DFT results

layered Li$_{2}$MnO$_{3}$ in No. 12 by DFT (PBEsol) (remark: not the ground state) => shortest O nearest-neighbour distance 1.890 Å, longest O bond length in the first coordination shell 2.142 Å
ordered Sn$_{0.625}$Ge$_{0.375}$O in No. 8 by rev-vdW-DF2 => shortest O nearest-neighbour distance 1.935 Å, longest O bond length in the first coordination shell 2.422 Å
ordered Mo$_{0.5}$W$_{0.5}$O$_{3}$ in No. 99, uniaxial strain ∥ [100]: -1.5% by DFT (PBEsol) (remark: doubtful) => shortest O nearest-neighbour distance 1.699 Å
zabuyelite (Li$_{2}$CO$_{3}$) by DFT (PBEsol) => shortest O nearest-neighbour distance 1.281 Å, longest O bond length in the first coordination shell 1.302 Å
Ge1 In2 O7 Si1 in No. 8 by DFT (r2SCAN) => shortest O nearest-neighbour distance 1.607 Å, longest O bond length in the first coordination shell 1.752 Å
ordered AlTa$_{0.5}$Nb$_{0.5}$O$_{4}$ in No. 8 by DFT (PBEsol) => shortest O nearest-neighbour distance 1.778 Å, longest O bond length in the first coordination shell 2.000 Å
monoclinic Rb$_{2}$MoO$_{4}$ by DFT (PBE) => shortest O nearest-neighbour distance 1.782 Å, longest O bond length in the first coordination shell 1.787 Å
Cd2 Mg1 O6 Zn3 in No. 156 by DFT (LDA) (remark: doubtful) => shortest O nearest-neighbour distance 1.908 Å
alpha-Hg$_{2}$MoO$_{4}$ by r²SCAN+rVV10 => shortest O nearest-neighbour distance 1.749 Å, longest O bond length in the first coordination shell 1.896 Å
Ge2 O6 Sn1 in No. 5, under biaxial strain of +2% in the (010) plane, other dimensions fixed by DFT (PBEsol) (remark: doubtful) => shortest O nearest-neighbour distance 1.763 Å
Hf1 O6 Zr2 in No. 5 by DFT (PBEsol) => shortest O nearest-neighbour distance 1.936 Å, longest O bond length in the first coordination shell 1.956 Å
Ba2 La1 Nb1 O6 in No. 12 by DFT (PBEsol) => shortest O nearest-neighbour distance 1.997 Å, longest O bond length in the first coordination shell 1.997 Å
O8 Ti3 W1 in No. 10 by DFT (PBEsol) => shortest O nearest-neighbour distance 1.908 Å, longest O bond length in the first coordination shell 2.020 Å
PbCdS2O6 in Pm by DFT (PBEsol) => shortest O nearest-neighbour distance 1.534 Å, longest O bond length in the first coordination shell 1.553 Å
GeSiO4 in P21 by DFT (PBEsol) => shortest O nearest-neighbour distance 1.619 Å, longest O bond length in the first coordination shell 1.755 Å
ordered Rb$_{3}$Ga$_{0.5}$Al$_{0.5}$O$_{3}$ in No. 8 by DFT (PBE) => shortest O nearest-neighbour distance 1.783 Å, longest O bond length in the first coordination shell 1.970 Å